Computed values

With PBEsol, we obtain for TiTaNb (I4mm) a calculated Eg of 0.00 eV.
With TM, we obtain for Ge incorporated on the Co sublattice (Ge_Co) in Co2AlSi2 (P-3m1, trigonal) (substituted fraction x = 1/12) (remark: doubtful: it includes the strain energy of another functional's geometry) a substitutional energy of 3.00 eV.
Calculations on YZnFeO6 (P312, trigonal) with r²SCAN-L (remark: doubtful) yield a net magnetic moment μ of 0.28 μB per atom.
Calculations on YMn2B2(100) (I4/mmm, tetragonal) (3.4 Å thick) with PBEsol yield a calculated Eg of 0.00 eV.